formula & space group & case & theory & remark & result \\
\hline
wurtzite GaN & - & chromium in an interstitial position (Crᵢ) & hybrid DFT (HSE06) & a lower state may be missing; this method missed its lab check on levels & 300 K emission peak width (FWHM) for capture of a CBM electron by the +3 charge state 0.59 eV \\
cubic Y₂O₃ & - & titanium atom occupying an yttrium lattice site (Ti(Y)), 8a site, CN = 6 (O), d_avg = 2.28 Å & DD-RSH-CAM & this method missed its lab check on levels & emission FWHM at 300 K for hole capture in charge state 0 0.77 eV \\
triclinic ordered Hf₀.₅Zr₀.₅O₂ & P1̄, triclinic & tungsten atom occupying a hafnium lattice site (W(Hf)), ordered phase of the alloy & hybrid DFT (HSE06) & - & emission FWHM at 300 K for hole capture in charge state +1 0.65 eV \\
zinc-blende CdS & - & tungsten atom occupying a cadmium lattice site (W(Cd)) & hybrid DFT (HSE06) & - & emission FWHM at 300 K for hole capture in charge state +1 0.41 eV \\
Dy$_{2}$O$_{3}$ & No. 206 & boron substitutional on dysprosium, Wyckoff 8a site, 6-fold coordinated by O, mean neighbour distance 2.28 Å & hybrid DFT (HSE06) & - & 300 K emission peak width (FWHM) for capture of a CBM electron by the +1 charge state 0.66 eV \\
rutile TiO2 & P42/mnm & interstitial Ag & DD-RSH-CAM & a lower state may be missing; the guest may have taken a host atom's site; this method missed its lab check on levels & 300 K emission peak width (FWHM) for capture of a CBM electron by the +2 charge state 0.66 eV \\
monoclinic ordered In₀.₁₂₅Al₀.₈₇₅N & Cm, monoclinic & boron atom occupying a nitrogen lattice site (B(N)), chemically ordered alloy, 2a site, 4 Al neighbors, mean bond length 1.94 Å & hybrid DFT (HSE06) & - & emission FWHM at 300 K for hole capture in charge state -1 0.57 eV \\
tetragonal PbTiO₃ & - & nitrogen in an interstitial position (Nᵢ) & DD-RSH-CAM & a lower state may be missing; this method missed its lab check on levels & emission FWHM at 300 K for hole capture in charge state -1 0.68 eV \\
beta-Si₃N₄ & P6₃/m, hexagonal & rhenium atom occupying a silicon lattice site (Re(Si)) & DD-RSH-CAM & - & emission FWHM at 300 K for hole capture in charge state -1 0.62 eV \\
orthorhombic Si₂CN₄ & Aea2, orthorhombic & gallium atom occupying a silicon lattice site (Ga(Si)) & hybrid DFT (HSE06) & not checked against measurements & 300 K emission peak width (FWHM) for capture of a CBM electron by the 0 charge state 0.57 eV \\
2H-AlN & - & tungsten atom occupying an aluminum lattice site (W(Al)) & hybrid DFT (HSE06) & - & 300 K emission peak width (FWHM) for capture of a CBM electron by the +2 charge state 0.69 eV \\
c-BAs & - & molybdenum atom occupying a boron lattice site (Mo(B)) & hybrid DFT (HSE06) & - & 300 K emission peak width (FWHM) for capture of a CBM electron by the +1 charge state 0.18 eV \\